- paraelectric LiNbO3 (R-3c), -1.5% biaxial strain in the (11-20) plane, other dimensions held: PET-OMAD-S (machine-learned potential) strain energy per atom 5.412 meV atom⁻¹, mean in-plane stress σ∥ (positive = tensile) -5.635 GPa
- trigonal NbSbBr (#156), (0001) plane strained biaxially by -1%: vdW-DF-cx V/N 23 Å3/atom